DFT results

Within transition-state theory on rev-vdW-DF2//r2SCAN+rVV10, the reaction GaCl3 → GaCl2* + Cl* at a full inhibitor layer of aniline (bound by aniline → C6H6N* + ½ H2; 4.5 per nm²), less one molecule per cell, on pristine (100) surface of TiN (1.78 nm² cell, gas at 10 Pa) (remark: not checked against measurements; from a constrained structure, not a true saddle; no saddle was found; with estimated vibrations) is found to have a log10 of the reaction probability per impingement at T = 250 °C of 0.0.